PdNiGeSi (#6)
functional: DFT-PBE
mean Pd-site bond distance (CN = 10): 2.687 angstrom

ordered TiSi$_{0.75}$Ge$_{0.25}$ (#10), +1.5% [100] uniaxial strain
functional: DFT-PBE
V/N: 15 Å³/atom

rock-salt AgCl (Fm-3m)
functional: DFT-PBE
calculated E$_g$ (direct): 2.927 eV
lab value: smallest direct gap 5.15 eV (single crystal, direct transition at zone centre)

Na$_2$CaOF$_2$ (#123), (001) in-plane biaxial strain of +0.5%
functional: DFT-PBEsol
remark: without LO-TO splitting
highest phonon wavenumber at q = 0 (without LO–TO splitting): 402 cm⁻¹

PtNiGeSi (Pm)
functional: DFT-PBE
DOS near E$_F$ (about ±0.2 eV): 0.356 states/eV per atom

Ca$_2$NbSnO$_6$ (#123)
functional: SevenNet-l3i5 (machine-learned potential)
lowest q = 0 optical phonon frequency ν$_{opt}$ (minus sign if imaginary): -131.6 cm⁻¹

LaScSi$_2$O$_7$ (#5)
functional: revTPSS
remark: doubtful
hole effective mass (harmonic mean over directions): 1.956 m0

ordered MoS$_{0.5}$SeTe$_{0.5}$ (#156), (0001) in-plane biaxial strain of +1.5%
functional: WC
electron effective mass m*: 0.65 m0